Simulation summary

r²SCAN run on Ge1 Hg3 S2 Se2 (space group Cmmm) finished: formation energy = -0.10 eV per atom
GGA-PBEsol run on Ga1 La1 Ru2 (space group Cmcm) finished: volume = 19.4 Å³ per atom
GGA-PBEsol run on Ir2SbAsS2 (space group P21), +2.25% shear strain between [100] and [010] finished: mean electron effective mass = 0.60 electron masses
DFT-LDA run on F2 O1 (space group P4₂/mnm) (remark: doubtful: it includes the strain energy of another functional's geometry) finished: energy relative to the Pnma structure = 488.2 meV/atom
WC run on Cl2 Mg1, freestanding sheet, +0.5% biaxial strain in its plane finished: calculated band gap = 6.29 eV
HSE run on Br6 K2 Li1 Sc1 (space group I4/m), +0.75% biaxial strain in the (001) plane finished: lattice constant a = 7.456 Å, lattice constant c = 10.93 Å, density = 3.331 g/cm³, mean distance to the nearest neighbour = 2.815 Å, shortest distance from Br to its first shell of neighbours = 2.653 Å, longest distance from Br to its first shell of neighbours = 2.812 Å
r²SCAN run on As1 U1 (space group Pm3̄m) (remark: doubtful) finished: bulk modulus = 104 GPa [experiment: bulk modulus 121.6 GPa (8-coordinate, high-pressure phase)]
OFR2 run on C1 Hf1 Mn1 (space group P6̄2m), -0.8% biaxial strain in the (0001) plane finished: density of states within about 0.2 eV of the Fermi level = 0.483 states/eV per atom
r²SCAN run on Ba2 La1 O6 Ta1 (space group C2/m), -1% uniaxial strain along [100] (remark: doubtful) finished: mean electron effective mass = 0.79 electron masses
MACE-MPA-0 (machine-learned potential) run on Co3 Cu1 Pt2 (space group C2/m), -2.25% biaxial strain in the (001) plane finished: energy relative to the unstrained cell = 13.53 meV/atom, mean in-plane stress, positive in tension = -7.663 GPa
HSE run on C4 Hg1 N4 Ni1 S4 (space group I4̄) finished: calculated band gap = 3.09 eV
GGA-PBEsol run on Al1 Co2 Mn1 (space group Pm3̄m) (remark: doubtful: the average over energy may be far from the value at the Fermi level itself, and can even change the other way) finished: density of states within about 0.4 eV of the Fermi level = 0.632 states/eV per atom
PET-MAD-S 1.6+D3(BJ) (machine-learned potential) run on C6 F4 I2 (space group P2₁/c), -1% biaxial strain in the (001) plane finished: energy relative to the unstrained cell = 0.060 meV/atom, mean in-plane stress, positive in tension = 0.002 GPa
rSCAN run on Cd1 F6 Mn1 Pb1 (space group P312) finished: mean electron effective mass = 0.66 electron masses
DFT-LDA run on Ge2 Pb1 Se3 (space group P2₁/m), on the lattice of PbSn2Se3 finished: calculated smallest direct gap = 0.310 eV
r²SCAN run on RbAgF6 (space group R-3) finished: volume = 15.4 Å³ per atom